Calculated properties

## tetragonal Ir$_5$CoAl$_4$ (space group P4/mmm, No. 123)
PET-OMat-S (machine-learned potential) results
elastic constant C$_{44}$: 135.2 GPa
Hill-averaged Poisson ratio: 0.292
longitudinal sound velocity v$_l$ (polycrystalline): 5.231 km s⁻¹
speed of sound (shear waves, polycrystal): 2.833 km s⁻¹
Debye temperature from elastic wave velocities: 394.4 K

## rhombohedral Zr$_2$Co$_3$Ni (space group R$\bar{3}$m, No. 166), biaxially strained by +1.5% in the (10$\bar{1}$0) plane, cell otherwise fixed
EAM (force field) results
energy relative to the unstrained structure: 6.764 meV/atom
avg. in-plane stress (+ = tension): 5.034 GPa

## tetragonal Ba$_2$HfTaO$_6$ (space group P4/mmm, No. 123), under biaxial strain of +2% in the (110) plane
PBEsol+SOC results
DOS within ~0.2 eV of E$_F$: 0.237 states/eV per atom

## trigonal V$_6$CO$_2$ (space group P$\bar{3}$1m, No. 162)
HISS results
average volume per atom: 10 Å3/atom

## monoclinic Pb$_2$YNbO$_6$ (space group C2/m, No. 12), at the lattice parameters of Pb$_2$LaNbO$_6$
HSE results
optical absorption threshold at 10 per micron: 4.621 eV
optical reflectivity at a wavelength of 589 nm: 15.15 %
real refractive index (589 nm): 2.275
extinction coefficient at 589 nm: 0.000
real refractive index (193 nm): 2.320
extinction coefficient at 193 nm: 1.478

## ZrSn2S4Se2 (space group C2/m)
HSE06+D3 results
calculated energy band gap: 1.2 eV

## FePd8Cu2 (space group C2/m), -1% biaxial strain in the (001) plane
r²SCAN results
average volume per atom: 14 Å3/atom

## orthorhombic Zr$_2$Ti$_2$Fe$_2$As$_3$ (space group Ima2, No. 46)
r2SCAN+rVV10 results
remark: doubtful: it includes the strain energy of another functional's geometry
ΔE$_f$: -0.7 eV per atom

## tetragonal Pd$_6$CdSb (space group P4/mmm, No. 123)
GGA-PBEsol results
average volume per atom: 16 Å3/atom

## trigonal HfZr$_3$Pb$_2$As$_2$ (space group P3m1, No. 156)
HSE results
DOS within ~0.4 eV of E$_F$: 0.595 states/eV per atom

## IrNiGe2Si2 (space group R-3m)
optB88-vdW results
DOS within ~0.2 eV of E$_F$: 0.314 states/eV per atom

## trigonal BaMnOsO$_6$ (space group P312, No. 149), under biaxial strain of -4.5% in the (0001) plane
HSE results
remark: doubtful
maximum site-projected spin moment: 2.506 μ_B